Task: estimate the r2SCAN (VASP, on a learned potential's structure, mesh: 2) result for Si hopping along Si⁰-Si³⁺-O at a Si(110)/SiO2 interface, model A (entry 8: Si-Si 2.34 Å, Si-O-Si 134°).
Answer: reaction energy of the hop -0.620 eV

Task: estimate the r2SCAN (VASP, relaxed) result for S in a void on the film side of the a-Ti0.50Si0.50/Si interface (sample 1, site 2, coordinated by 1 Ti and 4 Si).
Answer: segregation energy relative to the bulk -2.53 eV, change in electron barrier height (ΔΦB,n) 0.057 eV and V_doped − V_undoped 9.43 Å³